O32WZr15 [#121]
functional: PBE0
remark: the magnetic order is undecided
net magnetization: 0.04 μB/atom